| formula | symmetry | functional | formation energy [eV per atom] |
|---|---|---|---|
| Ru3Pt | R-3m, no. 166 | r²SCAN | 0.03 |
| ordered CuNiTe2.5Se0.5 | Pmmn, no. 59 | r²SCAN | -0.11 |
| CrZr2O4(AsO4)2 | Pbcn, no. 60 | r²SCAN | -2.29 |
| Pd13Tl3 | Amm2, no. 38 | r²SCAN | -0.15 |
| ZnGa2GeN4 | Pmn21 | HSE06 | -0.41 |
| Mg16Ge16AsN31 | P1 | r²SCAN | -0.68 |
| Hf10B5Se6 | P-3m1, no. 164 | r²SCAN | -1.16 |
| RbBa2Pt8 | R3m | r²SCAN | -0.52 |
| Ba2Ca3C3P2 | Pnma | r²SCAN | -0.75 |
| Nb5Hg2Te2 | I4/mmm | r²SCAN+rVV10 | -0.21 |
| Nb5WTe4 | Cmmm, no. 65 | r²SCAN+rVV10 | -0.33 |
| Cs2W2O7 (cesium ditungstate) | P-1, no. 2 | r²SCAN | -2.33 |
| Sn2NF | Pccm, no. 49 | r²SCAN+rVV10 | -0.78 |
| Tl2Ce4O11 | P21/c | r²SCAN | -2.74 |
| Ta2Zn2N | P-3m1 | r²SCAN | -0.47 |
| K27NaLi4Si32 | R3, no. 146 | r²SCAN | -0.16 |
| Sc8C5 | C2/m, no. 12 | r²SCAN | -0.55 |
| Co2Ni3P3 | Pbam, no. 55 | r²SCAN | -0.37 |
| Nb2CoAl3 | R-3m, no. 166 | r²SCAN | -0.46 |
| La3WO6(BO3) | P6_3, no. 173 | r²SCAN | -3.32 |
| Y2C2Te | C2/m | r²SCAN | -0.93 |
| Hg2SnS4 | I-4, no. 82 | r²SCAN+rVV10 | -0.31 |
| BaAcSiO3N | Pnma, no. 62 | SCAN | -2.88 |
| Ge3As4 | P-43m, no. 215 | HSE06 | 0.00 |